{"compound": "interstitial H in a non-crystalline In-Hf-Zn mixed oxide (In:Hf:Zn = 3:1:2 by moles of metal)", "system": "avg. over sites", "method": "HISS", "remark": "a learned potential made the glass; leaves out levels buried in the valence band, so may be too shallow", "filled Kohn-Sham defect level of H relative to the conduction band minimum (CBM) in the -1 charge state [eV]": -3.13}
{"compound": "splitting of surface-bound N2H4 into 2 surface-bound NH2 fragments on the (0001) face of ruthenium already carrying 9.8 CO per square nanometer", "system": "in-plane cell area 1.02 nm²", "method": "harmonic transition-state theory on rev-vdW-DF2", "remark": "this method missed its lab check on clean surfaces' barriers; any barrier to entering the layer is left out", "log10 of the reactive sticking coefficient at 300 °C, neglecting site blocking by the layer": 0.0}